* V_S + 2F defect close to the a-HfO<sub>2</sub>/1L-MoS<sub>2</sub> interface, defect depth 1.5 Å from interface 1, host monolayer MoS<sub>2</sub>: r²SCAN+rVV10 (remark: one site in one model; not checked against measurements) E<sub>b</sub> relative to 2 free F atoms (positive if bound), at fixed charge q = 0 9.13 eV, E<sub>b</sub> relative to 2 free F atoms (positive if bound), at fixed charge q = -2 9.10 eV, binding energy (positive if bound) relative to 2 free F atoms (Fermi level at the VBM of monolayer MoS2) 9.13 eV, binding energy (positive if bound) relative to 2 free F atoms (Fermi level at mid-gap of monolayer MoS2) 9.13 eV
* amorphous InGaZnO_x (In/Ga/Zn molar ratio 1/2/1), O atom (bonded to 1 In, 1 Ga and 2 Zn; to 1 In, 1 Ga and 1 Zn without the defect; 3.98 Å from the defect) at interstitial H (charge +1; as a hydroxyl; nearest metals Ga at 2.5 Å, Ga at 2.5 Å, Zn at 2.9 Å, In at 3.0 Å and In at 3.9 Å): LAK on r²SCAN geometries (remark: such values missed their lab check; a learned potential made the glass) C_Q (e²qQ/h) of ¹⁷O -1.93 MHz
* clean rutile TiO<sub>2</sub>(110), ordered monolayer of the carboxylic acid C8H8O2 (R-COOH → RCOO* + H*, R = benzyl, H* on a surface anion), 5.23 molecules/nm², 2 per cell: rev-vdW-DF2 (remark: this kind of calculation missed its lab check; sensitive to the slab's thickness; such changes were mostly too negative; not every molecule is bonded to the surface; protons moved, so the layer isn't quite the equation's product) coating-induced vacuum level shift without band bending -1.86 eV
* amorphous In-Ga-Zn oxide (In:Ga:Zn = 1:3:6), Ga atom (bonded to 4 O; 3.56 Å from the defect) at interstitial H (charge -1; as H on metal; nearest metals Zn at 1.7 Å, Zn at 1.7 Å, Zn at 3.1 Å, Zn at 3.1 Å and Zn at 3.3 Å): r2SCAN (remark: not checked against measurements; a learned potential made the glass; usually not the lowest form at this charge; without the cell's charged background, about 0.2 eV higher per unit of positive charge; with the core hole its sign may differ) Ga 1s binding energy shift in the initial-state approximation, relative to the Ga mean in the pristine film -0.21 eV, initial-state Ga 1s core-level binding energy shift relative to the same atom in the defect-free structure -0.04 eV
* GaAs in F-43m, Sn on Ga's site at the Ga core of the Frank partial of vacancy type, Burgers vector 1/3⟨111⟩, line along ⟨110⟩, fault plane (111), lowest core structure found, one defect per 16.0 Å of line: r2SCAN (remark: this method missed its lab check in Si; includes the potential of a charged line, which depends on the cell) defect–dislocation binding energy at E<sub>F</sub> = E<sub>V</sub> + 0.09 eV, positive for attraction 0.40 eV, defect–dislocation binding energy at E<sub>F</sub> = E<sub>V</sub> + 0.85 eV, positive for attraction 0.77 eV
* m-hafnium oxide, copper–lanthanum complex (Cu<sub>i</sub>–La<sub>Hf</sub>), charge +1, spin 1/2, about C1 symmetry, nucleus: Cu with 4 O at 1.91 to 1.92 Å and 2 Hf at 2.56 Å, part of the defect and with the most spin: DD-PBE0 on HSE06 geometries (remark: transition-metal guests' couplings missed their lab check; much of the isotropic part may be the PAW potential's error; the orbital term is left out, and may be large) ⁶³Cu isotropic hyperfine constant -365 MHz
* amorphous InGaZnO_x (In/Ga/Zn molar ratio 5/1/6), In atom (neighbours O at 2.06, 2.07, 2.11, 2.16 and 2.33 Å; nearest metal In at 3.02 Å; 4.61 Å from the defect) at an O vacancy holding one H (charge 0; as H on metal; the missing O was bonded to 1 In, 1 Ga and 1 Zn; nearest metals Zn at 1.7 Å, Ga at 1.8 Å, In at 2.3 Å, Zn at 3.4 Å and Zn at 3.5 Å): r2SCAN (remark: not checked against measurements; a learned potential made the glass; it may ionize in a larger cell; this method's Ga and In couplings were 30 to 70% too small in two measured radicals; the isotropic part lacks core polarization; this form is never the stable one in HSE06) isotropic hyperfine constant A<sub>iso</sub> of ¹¹⁵In 62.2 MHz, smallest-magnitude principal value of the ¹¹⁵In hyperfine tensor 61.5 MHz, principal value of A(¹¹⁵In) with the second-largest magnitude 61.9 MHz, ¹¹⁵In HFCC (largest-magnitude principal component) 63.2 MHz
* Ni(cyclo[CCHCHCHCH])* → Ni* + cyclo[CCHCHCHCH]* on Al-terminated Ni<sub>2</sub>Al<sub>3</sub>(10-11): rev-vdW-DF2 (remark: the saddle is mainly another motion than the bond's breaking) d(Ni–C) at the transition state for the bond being cleaved 3.08 Å, imaginary frequency of the transition state (magnitude, rigid slab) 94 cm-1, Q<sub>ads</sub>^TS (Bader, net) -3.41 e, E<sub>ZPE</sub>(TS) − E<sub>ZPE</sub>(IS) -0.07 eV
* the reaction NiCl* + H* → Ni* + HCl* on Al-terminated NiAl(100): harmonic transition-state theory on optB88-vdW//rev-vdW-DF2 (remark: the same calculation in rev-vdW-DF2 missed its lab check on barriers; freeing the products takes more than this barrier; the path's real top is probably higher; only an estimate, as no saddle converged; a reactant or product has no intact minimum) log10 of the site-normalized forward rate constant in s⁻¹ at unit coverages, 200 °C -11.0, log10 of the site-normalized forward rate constant in s⁻¹ at unit coverages, 300 °C -6.6, log10 of the site-normalized forward rate constant in s⁻¹ at unit coverages, 400 °C -3.6
* Si<sub>3</sub>N<sub>4</sub>(0001) (β phase, OH: 6.0 nm⁻², NH: 6.0 nm⁻²), C atom (bonded to 2 H, C and Al; C-C 1.53 Å, C-Al 2.00 Å) of intact adsorbed AlEt3, adsorbed at a surface density of 0.67 × 10¹⁴ per cm²: r²SCAN ΔSCF on r²SCAN+rVV10 geometries (remark: its lab check passed, but had no case like this; the surface is metastable, as it has a lower form) E<sub>B</sub>(C 1s) (adsorbate-free surface E<sub>vac</sub> = 0, calibrated to one experimental line) 288.63 eV
* decomposition of SiH<sub>3</sub>N(CH<sub>3</sub>)<sub>2</sub>* to SiH<sub>2</sub>N(CH<sub>3</sub>)<sub>2</sub>* + H* over silicon-terminated Mo<sub>3</sub>Si(110) with preadsorbed chlorine (8.9 atoms/nm²), 1.35 nm² surface supercell: harmonic transition-state theory on r²SCAN+rVV10//rev-vdW-DF2 (remark: the same calculation in rev-vdW-DF2 missed its lab check on clean surfaces' barriers; the layer rearranges into a higher form than its reference, and a lower one may exist; may be too fast, as any rise to the separated fragments isn't counted) log₁₀ of the forward rate constant k<sub>f</sub> (s⁻¹) at 200 °C -6.5, log₁₀ of the forward rate constant k<sub>f</sub> (s⁻¹) at 300 °C -3.4, log₁₀ of the forward rate constant k<sub>f</sub> (s⁻¹) at 400 °C -1.3, log₁₀ of the reaction probability per gas-surface collision at 300 °C, without blocking by the layer -15.5
* gaseous Sc(OH)2Br: ωB97X-D3(BJ) dipole moment 3.92 D
* amorphous InGaZnO_x (In/Ga/Zn molar ratio 2/2/1), O atom (neighbours Ga at 1.94 Å (which has 5 O), In at 2.05 Å (4 O), In at 2.17 Å (6 O), In at 2.34 Å (6 O)), melt-quench model no. 7, without defects, 1 eV smearing, energy calibration from the experimental ZnO peak position: r²SCAN with half a core hole (remark: not checked against measurements; a learned potential made the glass) O K-edge absorption cross section at the 1st of 2 peaks 0.80 Mb, X-ray absorption cross-section σ at the 2nd of 2 O K-edge peaks 1.15 Mb
* reaction AlH3(N(CH3)3)* → AlH3* + N(CH3)3* on Al/Rh-terminated RhAl(110) precovered with 15.8 Al per nm², 1.01 nm² surface supercell: harmonic transition-state theory on optB88-vdW//rev-vdW-DF2 (remark: the same calculation in rev-vdW-DF2 missed its lab check on clean surfaces' barriers; the surface itself rearranges; an adsorbed state may be short-lived; the barrier may be too high, as the path starts above the reactants' lowest state; may be too fast, as any rise to the separated fragments isn't counted) log₁₀ of the forward rate constant k<sub>f</sub> (s⁻¹) at 200 °C 5.7, log₁₀ of the forward rate constant k<sub>f</sub> (s⁻¹) at 300 °C 7.1, log₁₀ of the forward rate constant k<sub>f</sub> (s⁻¹) at 400 °C 8.0
* reaction Co(acac)3* → Co(CH3C(O)CHC(CH2)O)(acac)2* + H* on Si-terminated CoSi2(111) precovered with 5.4 Cl per nm², 1.49 nm² cell, acac: acetylacetonate: harmonic transition-state theory on rev-vdW-DF2 (remark: this method missed its lab check on clean surfaces' barriers; may be too fast, as any rise to the separated fragments isn't counted) log₁₀ of the forward rate constant k<sub>f</sub> (s⁻¹) at 200 °C 4.2, log₁₀ of the forward rate constant k<sub>f</sub> (s⁻¹) at 300 °C 5.8, log₁₀ of the forward rate constant k<sub>f</sub> (s⁻¹) at 400 °C 6.9
* NiSi2 in Fm-3m, Ir migration by the vacancy mechanism, starting from Ir on Si's site and a vacancy of Si, whose lowest pair has Ir moved to Ni's site: optB86b-vdW on r²SCAN geometries (remark: the same calculation in r2SCAN missed its lab check; may not be converged with the cell's size; an upper bound) E<sub>a</sub> for diffusion at constant c<sub>v</sub> 1.40 eV
* Si0.5Ge0.5(100)-(2×1), with one H on each dimer atom, Mg atom (in C5H5Mg; bonded to 5 C, and to Si of the surface) of the adsorbed product of the step Si-H* + MgCp2 → Si-Mg(C5H5)* + CpH, coverage 0.82 per nm²: HSE06 ΔSCF on r²SCAN+rVV10 geometries (remark: not checked against measurements; one random arrangement of the alloy; the product may have lower forms) Mg 2p3/2 core-level binding-energy shift relative to Mg with 10 C neighbours in gaseous bis(cyclopentadienyl)magnesium -1.33 eV
* 3C-SiC in F-43m, Au on Si's site, 3C polytype, charge +2, spin 1/2, about C3v symmetry, nucleus: C with 4 Si at 1.88 to 1.89 Å, 6.38 Å from the atom with the most spin, mean of 3 alike: PBEsol on HSE06 geometries A<sub>iso</sub>(¹³C) 8.08 MHz, axial component b of the carbon-13 hyperfine tensor (A∥ = a + 2b) 1.96 MHz, ∫(ρ↑ − ρ↓) dV over the atom's Voronoi cell 0.018 electrons
* polar orthorhombic (Pca21) ZrO2 with Sc on 9.38% of the cation sites and V on 9.38% of the cation sites, stress-free, one quasi-random Zr26Sc3V3O64 cell: HSE06 on r²SCAN+rVV10 geometries (remark: not checked against measurements) calculated band gap E<sub>g</sub> (counting any defect levels) 3.18 eV
* amorphous ternary oxide containing indium and zinc in a mole ratio of 1 to 2, O atom (bonded to 1 In and 3 Zn; 3.75 Å from the defect) at an O vacancy (charge +2; the missing O was bonded to 1 In and 3 Zn; nearest metals Zn at 1.8 Å, In at 2.5 Å, Zn at 2.5 Å, Zn at 2.6 Å and In at 3.3 Å): LAK on r²SCAN geometries (remark: such values missed their lab check; a learned potential made the glass; includes a lasting rearrangement of the glass) C_Q (e²qQ/h) of ¹⁷O -1.75 MHz
* bare TiN(100), one impact of a neutral 5 eV Cl atom, incident along the normal, on a line that passes 1.08 Å from N at the top and 1.12 Å from Ti 0.2 Å below the top, slab at 0 K, depths below the host's highest atom, negative above it: r²SCAN molecular dynamics (remark: one trajectory, not a mean) potential energy change ΔV at 1.3 fs along the trajectory -2.83 eV, potential energy change ΔV at 10.8 fs along the trajectory -3.32 eV, potential energy change ΔV at 20.3 fs along the trajectory -2.97 eV, potential energy change ΔV at 34.3 fs along the trajectory 2.63 eV, potential energy change ΔV at 58.7 fs along the trajectory 1.03 eV, potential energy change ΔV at 75.8 fs along the trajectory 0.21 eV
* SiO<sub>2</sub>(101) (α-cristobalite, 4.9 single silanols/nm²), gain peak (mostly the O-H stretch of hydrogen-bonded OH bonded to Si; the higher in wavenumber of 2 such) in the infrared difference spectrum (after less before, reacting groups only, field normal to the surface, 20 cm-1 line width) of the step Sn-O-H* + HfCl4 → Sn-O-HfCl3* + HCl (earlier: SnCl4 binds at O-H and loses Cl as HCl, then H2O replaces the grafted group's Cl with OH, releasing HCl (three times)), 1.6 nm² supercell: r²SCAN+rVV10 (remark: such values missed their lab check in r2SCAN+rVV10; the product may have lower forms) harmonic frequency 3672 cm-1
* missing Ge atom close to the HfO<sub>2</sub>/Ge(001) heterointerface, in Ge, 7.5 Å from interface 1 (upper Ge(001) face in contact with HfO<sub>2</sub>), site coordinated by 4 Ge: HSE06 (remark: one site in one model) spin-only total magnetic moment of the supercell, charge state +1 1 Bohr magnetons, shortest Ge–Ge internuclear distance across the vacancy with defect charge q = +1 3.30 Å, Hirshfeld spin population of the most spin-polarized atom, Ge, charge state +1 0.36 Bohr magnetons
* amorphous ternary oxide containing indium and gallium in a mole ratio of 2 to 1, O atom (bonded to 3 In and 1 Ga; 3.64 Å from the defect) at an O vacancy holding two H (charge +2; as one H on metal and a hydroxyl; the missing O was bonded to 2 In and 2 Ga; nearest metals Ga at 1.9 Å, In at 2.2 Å, In at 2.3 Å, Ga at 3.3 Å and Ga at 3.5 Å): HSE06 on r²SCAN geometries (remark: such values missed their lab check; a learned potential made the glass) C_Q (e²qQ/h) of ¹⁷O 1.50 MHz